DFT results

Calculations on a (010) slab of HfBePb in Cmcm with r2SCAN+rVV10 yield a surface formation energy of 0.5 J m-2.
With DFT (r2SCAN), we obtain for the (001) surface of AuZr3N2 in Cmcm a surface formation energy of 1.7 J m-2.
Calculations on a (100) slab of Cs2Cu(SH)S in C2/m with r2SCAN+rVV10 yield a surface formation energy of 0.1 J m-2.
With DFT (r2SCAN), we obtain for a (001) slab of LaIrSi in P4/nmm a surface formation energy of 0.4 J m-2.
With DFT (r2SCAN), we obtain for a (01-12) slab of ScB6S4 in R-3 a surface formation energy of 0.9 J m-2.
Calculations on a (112) slab of Ir2Be in I4/mcm with DFT-PBE yield a surface formation energy of 2.2 J m-2.
Calculations on the (112) surface of SrPtGe3 in I4mm with r2SCAN+rVV10 yield a surface formation energy of 1.0 J m-2.
Calculations on a (112) slab of ThP2 in P4/nmm with r2SCAN+rVV10 (remark: perhaps lowered by a distortion) yield a surface formation energy of 0.9 J m-2.
Calculations on a (120) slab of PdPt3S4 in P42/m with r2SCAN+rVV10 (remark: may be polar) yield a surface formation energy of 1.3 J m-2.
Calculations on a (001) slab of BaV2As2 in I4/mmm (another termination) with DFT (r2SCAN) yield a surface formation energy of 1.1 J m-2.
Calculations on a (11-20) slab of Co3AlO6 in R3 (treated as non-magnetic) with DFT (r2SCAN) (remark: may be polar) yield a surface formation energy of 2.4 J m-2.
Calculations on a (13-1) slab of monoclinic Li3InCl6 with r2SCAN+rVV10 yield a surface formation energy of 0.3 J m-2.